We ran DFT (r2SCAN) on L12 Mn3Ge [Pm-3m] and found that its crystal density is 7.11 g/cm³, its energy relative to competing phases is 23 meV atom⁻¹ and its electronic density of states at the Fermi level N(E_F) is 0.55 per eV per atom.

We ran r2SCAN+rVV10 on GaS [R3̄m] and found that its crystal density is 3.91 g/cm³, its energy relative to competing phases is 6 meV atom⁻¹ and its cohesive energy of the solid is 3.82 eV per atom. Experimentally, GaS (hexagonal (lamellar), P63/mmc) has a density of 3.86 g/cm³.